DFT results

We ran r2SCAN on an O atom (bonded to 2 In and 1 Zn; 3.36 Å from the defect) at an O vacancy (charge +2; the missing O was bonded to 2 In and 1 Ga; nearest metals Ga at 2.4 Å, In at 2.5 Å, In at 2.5 Å, Ga at 3.0 Å and Zn at 3.1 Å) in InGaZnO₄ in the amorphous state (remark: not checked against measurements; a learned potential made the glass; without the cell's charged background, about 0.2 eV higher per unit of positive charge; with the core hole its sign may differ) and found that its initial-state O 1s binding-energy shift (relative to its element's mean in the defect-free film) is -0.09 eV and its initial-state O 1s binding-energy shift (relative to the same atom without the defect) is 0.26 eV.
We ran r2SCAN on an ordered alloy with gallium at a site fraction x = 1/4 on the indium sublattice of indium(III) phosphide (#216) (neutral In₃GaP₄ supercell, space group P-43m, (111)[11-2] shear, all other stress components relaxed) and found that its true shear stress (at 42% shear strain) is 5.22 GPa and its true shear stress (at 45.5% shear strain) is 5.02 GPa.
We ran RPBE//rev-vdW-DF2 on the reaction NH3* → NH2* + H* on Mo(110) precovered with 1.7 (Cp) per nm² (1.75 nm² cell) (remark: not checked against measurements) and found that its reaction energy (each species adsorbed separately) is -0.68 eV.
When a Br atom (bonded to Hf; one of 4 alike) of intact adsorbed HfBr4 on Si₀.₅Ge₀.₅(100)(2×1) surface with one hydrogen atom bonded to each end of every dimer (adsorbate coverage of 0.82 per nm²) is calculated with r2SCAN ΔSCF on r2SCAN+rVV10 geometries (remark: its lab check passed, but had no case like this; one random arrangement of the alloy), the core-level Br 3d5/2 binding energy (from the vacuum level of the adsorbate-free surface, calibrated to one measured line) is 74.39 eV.
When the reaction Ga(CF3COO)2* + CF3COOH(g) → Ga(CF3COO)3* + H* (on O) at a top Ga atom (originally bonded to 3 O) on bare (010) face of beta-phase Ga₂O₃ (in-plane supercell area: 1.37 nm2) is calculated with RPBE//r2SCAN+rVV10 (remark: not checked against measurements; a state may be metastable; crowded by its periodic images; the surface is metastable, as it has a lower form), the reaction energy of the ligand's uptake is -1.12 eV.
When Cl replacing Si at the Σ5 (310) symmetric tilt boundary about [001] in fluorite-structured NiSi₂ (A = 0.92 nm² per solute) is calculated with r2SCAN (remark: not checked against measurements; the solute relaxes over 1 Å off that site), the segregation energy from a substitutional site in bulk NiSi2 (negative if bound) (most stable site) is -1.84 eV.
When a stack of MoS2, WS2 and WS2 (bottom to top) in AbA BcB AbA stacking (sites lettered from the bottom, anions in capitals, strained to a common lattice) is calculated with r2SCAN+rVV10 (remark: not checked against measurements), the lattice constant is 3.173 Å, the biaxial strain of the MoS2 layer is 0.05 %, the biaxial strain of the WS2 layer is -0.02 %, the interlayer binding energy (per interface) is 21.93 meV/Å², the electrostatic potential step (vacuum above minus below) is 31.2 mV and the out-of-plane 2D polarization (positive upward) is 0.276 pC/m.
We ran rev-vdW-DF2 on r2SCAN+rVV10 geometries on the reaction Al-N + H2 → Al-H + H-N of one molecule with one Al-N bond in AlN in the amorphous state (at one representative 1.97 Å Al–N bond, attacked Al coordinated by 4 N, leaving N by 4 Al at 89°, 107° and 112° to that bond) (remark: the same calculation in r2SCAN+rVV10 missed its lab check on reaction energies; a learned potential made the glass; other bonds change too; the search is unsure in glasses with a metal) and found that its reaction energy (from the free gas and the empty glass, negative if favourable) is 0.98 eV.
When a single F-for-O substitution in an amorphous oxide with cation composition In:Ga:Zn = 4:1:1 is calculated with HSE06 (remark: a learned potential made the glass; not checked against measurements; some sites trap no further electrons; some of its traps are shallow in r2SCAN, and may ionise in a larger cell), the standard deviation over sites of the transition level (+1/-1) is 0.37 eV.
We ran ωB97M-V/SMD//B3LYP-D4 on Ti–O bond cleavage in the titanium silicate cluster model Ti(OH)₃–OSi(OH)₃ by aqueous H₂O₂ with the reagent's O–O bond left intact (plus 3 explicit H2O, etchant conc. 1 M, route beginning with attachment of the incoming group to the metal) (remark: this method missed its lab check; a lower path may exist; the metal has fewer neighbors than in many solids, so may react far more easily than its film; the metal may hold too few waters; ωB97M-V's barriers on metals are below measured ones; forms with a further bridge, which can be much lower, were left out) and found that its Gibbs energy barrier at 25 °C (largest rise from the reactants or any minimum reached first) is 44.3 kJ/mol and its log10 of the Eyring rate per bond in s⁻¹ (25 °C, 1 mol/L of etchant) is 5.0.
We ran r2SCAN+rVV10 on the surface formed by adsorbing HCl on bare rutile SnO₂(110) at an areal density of 4.7 nm⁻² (in-plane supercell area: 1.29 nm2) (remark: sensitive to the slab's thickness) and found that its mean Bader charge (added H bonded to 1 O) is 0.63 e and its mean H-O bond length (added H bonded to 1 O) is 0.987 Å.
We ran scalar-relativistic Hartree-Fock on a free pair of neutral iron and osmium atoms (lowest state identified, spin-unrestricted SCF) (remark: unlike r2SCAN's) and found that its net number of unpaired spins (1.1 Å apart) is 0.00, its net number of unpaired spins (1.5 Å apart) is 4, its net number of unpaired spins (1.6 Å apart) is 2, its net number of unpaired spins (1.8 Å apart) is 8 and its net number of unpaired spins (2 Å apart) is 8.
When a Zn atom (bonded to 4 O; 3.62 Å from the defect) at an O vacancy (charge +2; the missing O was bonded to 3 In and 1 Zn; nearest metals In at 2.4 Å, In at 2.5 Å, In at 2.6 Å, Zn at 2.8 Å and In at 3.5 Å) in a-In–Ga–Zn–O with cation ratio In:Ga:Zn = 3:1:2 is calculated with r2SCAN (remark: not checked against measurements; a learned potential made the glass; without the cell's charged background, about 0.2 eV higher per unit of positive charge; with the core hole its sign may differ), the initial-state Zn 1s binding-energy shift (relative to its element's mean in the defect-free film) is 0.07 eV and the initial-state Zn 1s binding-energy shift (relative to the same atom without the defect) is -0.01 eV.
When the aqueous cleavage of the Ga-O bond of Ga(OH)2(H2O)-OSn(OH)3 (a cluster model of an oxide of In, Ga, Zn or Sn, such as IGZO or ITO) by F⁻ (plus 3 explicit H2O, etchant conc. 1 M, route beginning with attachment of the incoming group to the metal) is calculated with LC-ωPBE-D3(BJ)/SMD//B3LYP-D4 (remark: this method missed its lab check; includes the metal's uptake of water; the metal may hold too few waters; forms with a further bridge, which can be much lower, were left out), the Gibbs energy of the reactant complex relative to the separated reactants (25 °C) is -58.0 kJ/mol, the Gibbs energy of the first transition state relative to the separated reactants (Ga-F forms and H transfer, 25 °C) is -38.2 kJ/mol, the Gibbs energy of the intermediate relative to the separated reactants (with the bond whole and a new group other than water on the metal, 25 °C) is -66.7 kJ/mol, the Gibbs energy of the second transition state relative to the separated reactants (Ga-O breaks, 25 °C) is -49.1 kJ/mol and the Gibbs energy of the product complex relative to the separated reactants (25 °C) is -51.6 kJ/mol.
We ran HSE06 on Pt₃Sb (#139) (geometry optimized at the r²SCAN level) and found that its mean Fermi velocity is 5.79 ×10⁵ m/s.
When the etch step (*Si)(*SiH)2SiH + H2O(g) → (*Si)(*SiH)SiH(OH) + *SiH2 (H2O breaking the Si-Si chain bond) on H/Si(110) at a coverage of one H on every top-layer Si atom (lateral cell size: 1.25 nm²) is calculated with r2SCAN+rVV10, the change in the cell's outward dipole (at the transition state, from the surface before the step) is 0.07 e Å, the Hirshfeld charge of the reacting O atom (at the transition state) is -0.16 e, the Hirshfeld charge of the reacting H atom (at the transition state) is 0.06 e and the change in the cell's outward dipole (with the products adsorbed, from the surface before the step) is 0.07 e Å.
When the mean line of the regular Si atoms inside the amorphous SiO2 on the channel's upper face in a stack of HfO2/SiO2 on Si(001) (model 2) is calculated with HSE06 ΔSCF (remark: one small model of the interface; the frozen core made Si's shifts 12% too large in test molecules; includes this model's interface dipole), the core-level Si 2p binding-energy shift (relative to the mean line inside the Si) is 4.05 eV.
We ran r2SCAN+rVV10 on an inhibitor layer of methoxytrimethylsilane (bound by SiMe3(OMe) → SiC4H11O* + ½ H2) on clean (111) surface of copper (inhibitor coverage 0.7 nm⁻² (molecules), 1.48 nm² cell) (remark: this layer may not form) and found that its work function is 4.10 eV.
When an In atom (bonded to 7 O; 3.87 Å from the defect) at an O vacancy holding two H (charge 0; as two H on metals; the missing O was bonded to 1 In and 2 Ga; nearest metals Ga at 1.8 Å, In at 2.2 Å, Ga at 2.5 Å, Ga at 2.9 Å and Ga at 3.5 Å) in amorphous oxide of In and Ga in the atomic ratio 3:1 is calculated with r2SCAN (remark: not checked against measurements; a learned potential made the glass; with the core hole its sign may differ), the initial-state In 1s binding-energy shift (relative to its element's mean in the defect-free film) is -0.32 eV and the initial-state In 1s binding-energy shift (relative to the same atom without the defect) is -0.08 eV.
We ran ωB97M-V//ωB97X-D3(BJ) on the gas-phase ion-pair formation e⁻ + SiMe3(NEt2) → SiMe3⁻ + NEt2⁺ (rearranged) + e⁻ (remark: not checked against measurements) and found that its thermochemical threshold energy at 0 K is 8.28 eV.
When a shorted metal-ferroelectric-metal structure of Pca2_1 Hf₀.₅Zr₀.₅O₂(001) with W(110) as top and bottom electrodes (film thickness 8 cation layers, ordered cations, bcc W constrained to the film's in-plane lattice, abrupt junctions, one domain, P vs. cubic fluorite, top interface fully Al-substituted in its last cation plane and deficient by 1/2 O per cation of that plane, P toward the bottom electrode) is calculated with PBEsol on r2SCAN+rVV10 geometries (remark: the same calculation in HSE06 missed its lab check), the electron barrier (interface that the polarization points away from) is 2.11 eV, the electron barrier (interface that the polarization points toward) is 1.70 eV, the hole barrier (interface that the polarization points away from) is 1.96 eV and the hole barrier (interface that the polarization points toward) is 2.37 eV.
We ran optB88-vdW//rev-vdW-DF2 on CHNC(CH3)NC adsorbed on Co(0001) (remark: the same calculation in rev-vdW-DF2 missed its lab check; some starts fell apart, so it may be short-lived) and found that its formation energy (against CH4(g), NH3(g) and H2(g)) is 5.16 eV.
We ran RPBE on r2SCAN+rVV10 geometries on a wurtzite Al₀.₆₇Sc₀.₃₃N(0001) thin-film capacitor with its top and bottom Al(111) electrodes shorted together (8 cation planes thick, ordered alloy with zigzag chains of the rarer cation, fcc Al strained to fit the film, abrupt single-domain model, with 1/3 N removed and 1/3 O added for each outermost cation at its top interface, polarized toward the top interface) (remark: not checked against measurements; an electrode reconstructed; an electrode reconstructed in the reference capacitor; includes any change in the interface's reconstruction) and found that its energy change from the stoichiometric interface (relative to N2 and O2 at 0 K, uncorrected) is -2.47 eV per N replaced.
When the reaction O-H* + Ru(tmm)(CO)3 → O-Ru(CO)3(tmm·H)* (Ru(tmm)(CO)3 = tricarbonyl(trimethylenemethane)ruthenium) at a full inhibitor layer of butanethiol (bound by BuSH + OH* → C4H9S* + H2O; 2.7 per nm²) on non-crystalline TiO₂ with 4.1 surface OH groups per square nanometer (surface cell area 1.46 nm², p = 10 Pa) is calculated with transition-state theory on rev-vdW-DF2//r2SCAN+rVV10 (remark: not checked against measurements; a higher saddle may lie on the way; a surface atom is drawn up, over an unknown barrier; an unconfirmed saddle; one patch of a glass that a learned potential made; the product can fall back, so it assumes a further step that takes 1 s; with estimated vibrations), the log10 of the net rate per site in s⁻¹, ignoring competing reactions (150 °C) is -13.1, the log10 of the net rate per site in s⁻¹, ignoring competing reactions (250 °C) is -12.4 and the log10 of the net rate per site in s⁻¹, ignoring competing reactions (350 °C) is -12.6.